the aqueous [Si(C4H3O6)(OH)3]²⁻ ion (trigonal bipyramidal, singlet, ligand bound by 1 alcohol O and 1 carboxyl O, protonated at alcohol O; ligand, in any protonation state: L-tartrate) was studied in ωB97M-V/SMD//B3LYP-D4 with no outer waters, where its highest occupied orbital eigenvalue εH equals -9.588 eV, its lowest virtual orbital energy εL (possibly a diffuse state) equals 0.840 eV, its continuum-model energy of solvation equals -790.2 kJ mol⁻¹ and its dipole moment in the center-of-mass frame equals 10.07 D.

Within ωB97M-V/SMD//B3LYP-D4 with no outer waters, the [AuCl(OH)(H2O)2]⁺ cation in water (square planar, singlet) is found to have a highest occupied orbital eigenvalue εH of -11.157 eV, a lowest virtual orbital energy εL (possibly a diffuse state) of -2.060 eV, a continuum-model energy of solvation of -345.4 kJ mol⁻¹ and a dipole moment in the center-of-mass frame of 9.27 D.

Within ωB97M-V/SMD//B3LYP-D4 with no outer waters, aqueous [Ga(C2H6O7P2)(H2O)4]⁺ (octahedral, singlet, ligand bound by 2 phosphoryl O, protonated at alcohol O and phosphoryl O ×2; ligand, in any protonation state: 1-hydroxyethane-1,1-diphosphonate) is found to have a highest occupied orbital eigenvalue εH of -10.118 eV, a lowest virtual orbital energy εL (possibly a diffuse state) of 0.353 eV, a continuum-model energy of solvation of -436.0 kJ mol⁻¹ and a dipole moment in the center-of-mass frame of 21.59 D.

Within ωB97M-V/SMD//B3LYP-D4 with no outer waters, aqueous-phase [Zr(C2H5O2)(OH)3(H2O)] (distorted octahedral, singlet, ligand bound by 1 alcohol O and 1 alcohol OH, protonated at coordinated alcohol O; ligand, in any protonation state: ethylene glycol) is found to have a highest occupied orbital eigenvalue εH of -9.906 eV, a lowest virtual orbital energy εL (possibly a diffuse state) of 0.670 eV, a continuum-model energy of solvation of -175.0 kJ mol⁻¹ and a dipole moment μ of 14.32 D.

Within ωB97M-V/SMD//B3LYP-D4 with no outer waters, aqueous-phase [Mn(OH)3(H2O)3] (octahedral, quintet) is found to have a highest occupied orbital eigenvalue εH of -9.877 eV, a lowest virtual orbital energy εL (possibly a diffuse state) of 0.178 eV, a continuum-model energy of solvation of -168.4 kJ mol⁻¹ and a dipole moment μ of 8.87 D.

Within ωB97M-V/SMD//B3LYP-D4 with no outer waters, the aqueous [SnCl6]²⁻ ion (octahedral, singlet) is found to have a highest occupied orbital eigenvalue εH of -9.716 eV, a lowest virtual orbital energy εL (possibly a diffuse state) of -0.547 eV, a continuum-model energy of solvation of -658.0 kJ mol⁻¹ and a dipole moment in the center-of-mass frame of 0.01 D.

aqueous [Fe(CN)6]⁴⁻ (octahedral, singlet, ligand bound by 6 C; ligand, in any protonation state: cyanide) was studied in ωB97M-V/SMD//B3LYP-D4 with no outer waters, where its highest occupied orbital eigenvalue εH equals -7.796 eV, its lowest virtual orbital energy εL (possibly a diffuse state) equals 1.385 eV, its continuum-model energy of solvation equals -2577.2 kJ mol⁻¹ and its dipole moment in the center-of-mass frame equals 0.00 D.

aqueous-phase [TiO(C4H2O4)(H2O)3] (distorted octahedral, singlet, ligand bound by 2 carboxyl O; ligand, in any protonation state: maleate) was studied in ωB97M-V/SMD//B3LYP-D4 with no outer waters, where its highest occupied orbital eigenvalue εH equals -10.149 eV, its lowest virtual orbital energy εL (possibly a diffuse state) equals 0.268 eV, its continuum-model energy of solvation equals -240.7 kJ mol⁻¹ and its dipole moment μ equals 18.20 D.

[Ni(C2H3N3)(H2O)5]2+ (solvent: water) (octahedral, triplet, ligand bound by 1 ring N, protonated at ring N; ligand, in any protonation state: 1,2,4-triazole) was studied in ωB97M-V/SMD//B3LYP-D4 with no outer waters, where its highest occupied orbital eigenvalue εH equals -10.583 eV, its lowest virtual orbital energy εL (possibly a diffuse state) equals 0.437 eV, its continuum-model energy of solvation equals -812.5 kJ mol⁻¹ and its dipole moment in the center-of-mass frame equals 4.24 D.

Within ωB97M-V/SMD//B3LYP-D4 with no outer waters, aqueous-phase [CeF4(H2O)4] (dodecahedral, singlet) is found to have a highest occupied orbital eigenvalue εH of -11.974 eV, a lowest virtual orbital energy εL (possibly a diffuse state) of -1.209 eV, a continuum-model energy of solvation of -171.0 kJ mol⁻¹ and a dipole moment μ of 5.56 D.

aqueous [Cu(C6H12NO4)(H2O)] (roughly tetrahedral, singlet, ligand bound by 1 alcohol OH, 1 amine N and 1 carboxyl O, protonated at alcohol O and coordinated alcohol O; ligand, in any protonation state: bicinate) was studied in ωB97M-V/SMD//B3LYP-D4 with no outer waters, where its highest occupied orbital eigenvalue εH equals -7.831 eV, its lowest virtual orbital energy εL (possibly a diffuse state) equals 0.739 eV, its continuum-model energy of solvation equals -171.3 kJ mol⁻¹ and its dipole moment μ equals 19.72 D.

[Ce(C2HO4)(H2O)7]2+ (solvent: water) (capped square antiprismatic, doublet, ligand bound by 2 carboxyl O, protonated at carboxyl O; ligand, in any protonation state: oxalate) was studied in ωB97M-V/SMD//B3LYP-D4 with no outer waters, where its highest occupied orbital eigenvalue εH equals -9.172 eV, its lowest virtual orbital energy εL (possibly a diffuse state) equals 0.254 eV, its continuum-model energy of solvation equals -1016.6 kJ mol⁻¹ and its dipole moment in the center-of-mass frame equals 22.86 D.

Within ωB97M-V/SMD//B3LYP-D4 with no outer waters, aqueous [Cu(C2H3O2)2(H2O)3] (square pyramidal, doublet, ligand bound by 2 carboxyl O; ligand, in any protonation state: acetate) is found to have a highest occupied orbital eigenvalue εH of -10.258 eV, a lowest virtual orbital energy εL (possibly a diffuse state) of -0.519 eV, a continuum-model energy of solvation of -90.4 kJ mol⁻¹ and a dipole moment μ of 3.59 D.

the aqueous [ZnF3(OH)]²⁻ ion (tetrahedral, singlet) was studied in ωB97M-V/SMD//B3LYP-D4 with no outer waters, where its highest occupied orbital eigenvalue εH equals -9.866 eV, its lowest virtual orbital energy εL (possibly a diffuse state) equals 0.966 eV, its continuum-model energy of solvation equals -906.9 kJ mol⁻¹ and its dipole moment in the center-of-mass frame equals 2.36 D.

[BiF4(H2O)]- in aqueous media (distorted square pyramidal, singlet) was studied in ωB97M-V/SMD//B3LYP-D4 with no outer waters, where its highest occupied orbital eigenvalue εH equals -10.223 eV, its lowest virtual orbital energy εL (possibly a diffuse state) equals 1.010 eV, its continuum-model energy of solvation equals -346.2 kJ mol⁻¹ and its dipole moment in the center-of-mass frame equals 12.19 D.

[Ce(C10H12N2O8)(H2O)2]- in aqueous media (distorted dodecahedral, doublet, ligand bound by 2 amine N and 4 carboxyl O; ligand, in any protonation state: ethylenediaminetetraacetate) was studied in ωB97M-V/SMD//B3LYP-D4 with no outer waters, where its highest occupied orbital eigenvalue εH equals -8.204 eV, its lowest virtual orbital energy εL (possibly a diffuse state) equals 0.542 eV, its continuum-model energy of solvation equals -420.0 kJ mol⁻¹ and its dipole moment in the center-of-mass frame equals 5.95 D.

Within ωB97M-V/SMD//B3LYP-D4 with no outer waters, aqueous [Ag(C2H4NO2)(H2O)3] (distorted seesaw, singlet, ligand bound by 1 amine N; ligand, in any protonation state: glycinate) is found to have a highest occupied orbital eigenvalue εH of -9.258 eV, a lowest virtual orbital energy εL (possibly a diffuse state) of 0.503 eV, a continuum-model energy of solvation of -159.5 kJ mol⁻¹ and a dipole moment μ of 13.11 D.

the [Ce(NH3)(H2O)8]3+ cation in aqueous media (tricapped trigonal prismatic, doublet) was studied in ωB97M-V/SMD//B3LYP-D4 with no outer waters, where its highest occupied orbital eigenvalue εH equals -9.198 eV, its lowest virtual orbital energy εL (possibly a diffuse state) equals 0.155 eV, its continuum-model energy of solvation equals -1793.0 kJ mol⁻¹ and its dipole moment in the center-of-mass frame equals 7.59 D.

Within ωB97M-V/SMD//B3LYP-D4 with no outer waters, the [In(CH5N)(H2O)5]3+ cation in aqueous media (octahedral, singlet, ligand bound by 1 amine N; ligand, in any protonation state: methylamine) is found to have a highest occupied orbital eigenvalue εH of -11.830 eV, a lowest virtual orbital energy εL (possibly a diffuse state) of -0.157 eV, a continuum-model energy of solvation of -1893.9 kJ mol⁻¹ and a dipole moment in the center-of-mass frame of 5.00 D.

aqueous [CrCl(OH)2(H2O)3] (octahedral, quartet) was studied in ωB97M-V/SMD//B3LYP-D4 with no outer waters, where its highest occupied orbital eigenvalue εH equals -9.577 eV, its lowest virtual orbital energy εL (possibly a diffuse state) equals 0.553 eV, its continuum-model energy of solvation equals -142.2 kJ mol⁻¹ and its dipole moment μ equals 3.36 D.

aqueous [Cu(C5H5N)(H2O)2]⁺ (distorted T-shaped, singlet, ligand bound by 1 ring N; ligand, in any protonation state: pyridine) was studied in ωB97M-V/SMD//B3LYP-D4 with no outer waters, where its highest occupied orbital eigenvalue εH equals -8.855 eV, its lowest virtual orbital energy εL (possibly a diffuse state) equals 0.522 eV, its continuum-model energy of solvation equals -249.9 kJ mol⁻¹ and its dipole moment in the center-of-mass frame equals 5.16 D.

Within ωB97M-V/SMD//B3LYP-D4 with no outer waters, aqueous [CeF6]³⁻ (octahedral, doublet) is found to have a highest occupied orbital eigenvalue εH of -6.780 eV, a lowest virtual orbital energy εL (possibly a diffuse state) of 0.744 eV, a continuum-model energy of solvation of -1743.6 kJ mol⁻¹ and a dipole moment in the center-of-mass frame of 0.02 D.

[V(H2O)6]2+ (solvent: water) (octahedral, quartet) was studied in ωB97M-V/SMD//B3LYP-D4 with no outer waters, where its highest occupied orbital eigenvalue εH equals -7.873 eV, its lowest virtual orbital energy εL (possibly a diffuse state) equals 0.322 eV, its continuum-model energy of solvation equals -885.0 kJ mol⁻¹ and its dipole moment in the center-of-mass frame equals 4.52 D.

Within ωB97M-V/SMD//B3LYP-D4 with no outer waters, the [Pb(C2H4NO2)(H2O)3]⁺ cation in water (roughly square pyramidal, singlet, ligand bound by 1 amine N and 1 carboxyl O; ligand, in any protonation state: glycinate) is found to have a highest occupied orbital eigenvalue εH of -9.989 eV, a lowest virtual orbital energy εL (possibly a diffuse state) of 0.616 eV, a continuum-model energy of solvation of -417.4 kJ mol⁻¹ and a dipole moment in the center-of-mass frame of 14.53 D.

Within ωB97M-V/SMD//B3LYP-D4 with no outer waters, aqueous-phase [ZnCl2(H2O)2] (tetrahedral, singlet) is found to have a highest occupied orbital eigenvalue εH of -10.239 eV, a lowest virtual orbital energy εL (possibly a diffuse state) of 0.691 eV, a continuum-model energy of solvation of -141.6 kJ mol⁻¹ and a dipole moment μ of 13.58 D.

the aqueous [Hf(HPO4)(OH)4(H2O)]²⁻ ion (octahedral, singlet, ligand bound by 1 phosphoryl O, protonated at phosphoryl O; ligand, in any protonation state: phosphate) was studied in ωB97M-V/SMD//B3LYP-D4 with no outer waters, where its highest occupied orbital eigenvalue εH equals -9.691 eV, its lowest virtual orbital energy εL (possibly a diffuse state) equals 0.824 eV, its continuum-model energy of solvation equals -851.1 kJ mol⁻¹ and its dipole moment in the center-of-mass frame equals 14.38 D.

the [Ni(H2PO2)(H2O)5]⁺ cation in water (octahedral, triplet, ligand bound by 1 O; ligand, in any protonation state: hypophosphite) was studied in ωB97M-V/SMD//B3LYP-D4 with no outer waters, where its highest occupied orbital eigenvalue εH equals -10.324 eV, its lowest virtual orbital energy εL (possibly a diffuse state) equals 0.505 eV, its continuum-model energy of solvation equals -357.5 kJ mol⁻¹ and its dipole moment in the center-of-mass frame equals 14.49 D.

aqueous-phase [TaO(C3H7NO2)(OH)3(H2O)] (distorted octahedral, singlet, ligand bound by 1 carboxyl O, protonated at amine N; ligand, in any protonation state: L-alaninate) was studied in ωB97M-V/SMD//B3LYP-D4 with no outer waters, where its highest occupied orbital eigenvalue εH equals -10.372 eV, its lowest virtual orbital energy εL (possibly a diffuse state) equals 0.751 eV, its continuum-model energy of solvation equals -345.2 kJ mol⁻¹ and its dipole moment μ equals 29.98 D.

Within ωB97M-V/SMD//B3LYP-D4 with no outer waters, aqueous [Cu(C3H6NO2)(H2O)] (T-shaped, singlet, ligand bound by 1 amine N and 1 carboxyl O; ligand, in any protonation state: β-alaninate) is found to have a highest occupied orbital eigenvalue εH of -8.284 eV, a lowest virtual orbital energy εL (possibly a diffuse state) of 0.659 eV, a continuum-model energy of solvation of -154.6 kJ mol⁻¹ and a dipole moment μ of 14.30 D.

Within ωB97M-V/SMD//B3LYP-D4 with no outer waters, aqueous-phase [Ti(C3H6NO2)(OH)3(H2O)] (distorted octahedral, singlet, ligand bound by 1 amine N and 1 carboxyl O; ligand, in any protonation state: L-alaninate) is found to have a highest occupied orbital eigenvalue εH of -10.221 eV, a lowest virtual orbital energy εL (possibly a diffuse state) of 0.598 eV, a continuum-model energy of solvation of -162.9 kJ mol⁻¹ and a dipole moment μ of 12.58 D.

C2H4N4 in aqueous solution (singlet, protonated at ring N; ligand, in any protonation state: 3-amino-1,2,4-triazole) was studied in ωB97M-V/SMD//B3LYP-D4 with no outer waters, where its highest occupied orbital eigenvalue εH equals -8.644 eV, its lowest virtual orbital energy εL (possibly a diffuse state) equals 1.263 eV, its continuum-model energy of solvation equals -58.5 kJ mol⁻¹ and its dipole moment μ equals 2.88 D.

the [VO(C6H7O7)(OH)(H2O)]⁺ cation in water (distorted octahedral, singlet, ligand bound by 1 alcohol O and 2 carboxyl O, protonated at carboxyl O ×3; ligand, in any protonation state: citrate) was studied in ωB97M-V/SMD//B3LYP-D4 with no outer waters, where its highest occupied orbital eigenvalue εH equals -10.945 eV, its lowest virtual orbital energy εL (possibly a diffuse state) equals -1.152 eV, its continuum-model energy of solvation equals -347.3 kJ mol⁻¹ and its dipole moment in the center-of-mass frame equals 14.09 D.